zinc blende boron nitride, C-C pair (CB–CN), charge +1, spin 1/2, about Cs symmetry, nucleus: B with 3 N at 1.53 to 1.54 Å and 1 C at 1.72 Å, 1.72 Å from the atom with the most spin | r2SCAN on HSE06 geometries (remark: in a test radical the isotropic part was over 25% off the all-electron value) | isotropic ¹¹B hyperfine coupling constant: 4.16 MHz | dipolar hyperfine coupling T of ¹¹B (A∥ = a_iso + 2T): 8.87 MHz